First-principles data

DD-RSH-CAM run on ordered In₀.₁₂₅Al₀.₈₇₅N in Cm, gold interstitial, atomically ordered alloy (remark: a lower state may be missing; a further charge may be stable; this method missed its lab check) finished: lowest thermodynamically stable charge state = -1 e
DD-RSH-CAM run on GaAlSb2 in P-4m2, Ru on Al's site, an ordered alloy (remark: a charge may not be stable) finished: lowest thermodynamically stable charge state = -2 e